Calculated properties

bismuth magnesium oxide (Bi4MgO9) in P2/c, temperature: 300 by Boltzmann equation in PET-MAD, on a structure that the potential relaxed and DFT didn't => off-diagonal share of the lattice thermal conductivity at 300 K in an MLIP-based BTE calculation 46.05 %, 4-phonon scattering normalised by total scattering for heat-transporting modes at 300 K (phonon Boltzmann equation, MLFF) 18.1 %, phonon mean free path at which the normalized cumulative κL reaches 0.5 (BTE with an MLFF, T = 300 K) 2.5 nm, κ_lat (a axis, 300 K, MLIP-BTE) 0.92 W/m·K, lattice thermal conductivity κb at 300 K from BTE calculations with an ML potential 1.25 W/m·K, κL along c at 300 K (MLIP-BTE) 1.13 W/m·K
SbTe2Se6 in P-31m by r2SCAN+rVV10 => volume 27.1 Å³/atom